First-principles data

V4CN (C2/m) was studied in r²SCAN, where its room-temperature resistivity equals 19.9 μΩ cm.
Within r²SCAN, CoPt2Si6 (#164) is found to have a room-temperature resistivity of 13.7 μΩ cm.
Within GGA-PBEsol, Zr2CuAs4 (P-4m2) is found to have a room-temperature resistivity of 17.2 μΩ cm.
Within GGA-PBEsol, MoZn2Ga (#123) is found to have a room-temperature resistivity of 33.3 μΩ cm.
CaCu2Sn (#166) (at the lattice parameters of CaPd2Sn) was studied in r²SCAN, where its room-temperature resistivity equals 21.4 μΩ cm.
NiMgGe (#129) was studied in r²SCAN, where its room-temperature resistivity equals 17.3 μΩ cm.
Hf3C2N (#164) was studied in r²SCAN, where its room-temperature resistivity equals 10.2 μΩ cm.
Ti2Ta2N3 (#139) was studied in GGA-PBEsol, where its room-temperature resistivity equals 34.3 μΩ cm.
Within r²SCAN, VAgZn2 (#123) is found to have a room-temperature resistivity of 19.9 μΩ cm.
TaV2 (#139) was studied in GGA-PBEsol, where its room-temperature resistivity equals 29.1 μΩ cm.
RuMo5Al2 (#115) was studied in r²SCAN, where its room-temperature resistivity equals 20.0 μΩ cm.
Within r²SCAN, Ti2NiAl8 (#123) (at the lattice parameters of Zr2NiAl8) is found to have a room-temperature resistivity of 37.1 μΩ cm.
Within GGA-PBEsol, D022 NbGa3 ([001] axis strained by +1.6%, remaining dimensions unchanged) is found to have a room-temperature resistivity of 25.8 μΩ cm.
Within GGA-PBEsol, TiCu2Al (#123) is found to have a room-temperature resistivity of 26.7 μΩ cm.
Within GGA-PBEsol, LuAlSi (Cmcm) is found to have a room-temperature resistivity of 15.5 μΩ cm.
Within GGA-PBEsol, RuAu3 (#65) (at the lattice parameters of RuRh3) is found to have a room-temperature resistivity of 8.6 μΩ cm.
Within GGA-PBEsol, HfZrO (#156) (+1.2% shear, axes [0001] and [1-100]) is found to have a room-temperature resistivity of 24.0 μΩ cm.
Within GGA-PBEsol, Y3PTe2 (#164) is found to have a room-temperature resistivity of 33.7 μΩ cm.
Within r²SCAN, W3NbC4 (#35) is found to have a room-temperature resistivity of 18.1 μΩ cm.
Within GGA-PBEsol, Sc3Zn2Cd (#123) is found to have a room-temperature resistivity of 32.4 μΩ cm.
ZrPdGe (#186) was studied in r²SCAN (remark: doubtful), where its room-temperature resistivity equals 63.7 μΩ cm.
Within r²SCAN, TaW2Ga (#123) (at the lattice parameters of TaV2Ga) is found to have a room-temperature resistivity of 21.6 μΩ cm.
Ti2HfCN2 (Imm2) was studied in r²SCAN, where its room-temperature resistivity equals 18.0 μΩ cm.
TiVW (#156) was studied in r²SCAN, where its room-temperature resistivity equals 30.1 μΩ cm.